Computed values

Q: What does r²SCAN ΔSCF on r²SCAN+rVV10 geometries give for a surface Hf atom (bonded to 6 O, and to Cl of the adsorbate; 1.5 Å below the adsorbate-free surface's top heavy atom; one of 2 alike) beside reacted SiMeCl3 (split into CH3Cl2Si (on Hf and O) and Cl (on Hf)) on monoclinic HfO2(-111) hydroxylated to 2.3 bridged and 2.3 terminal OH groups/nm² (adsorbed at an areal density of 0.76/nm²) (remark: its lab check passed, but had no case like this; its calibration, in a metal, may not carry over; other products may be lower; less sure for a transition metal in a compound)?
A: The core-level Hf 4f7/2 binding energy (from the vacuum level of the adsorbate-free surface, calibrated to one measured line) is 21.41 eV.